Compound  System  Theory  Remark  Energy difference with respect to the film in the monoclinic phase [meV per formula unit]
antipolar orthorhombic (Pbca) Hf$_{0.5}$Zr$_{0.5}$O$_{2}$ doped with 6.25 cat.% Si  Hf$_{15}$Zr$_{15}$Si$_{2}$O$_{64}$ SQS supercell, one configuration, matched to the polar phase's (001) plane at +1% biaxial strain, own lowest-energy orientation  r2SCAN+rVV10  not checked against measurements  76.3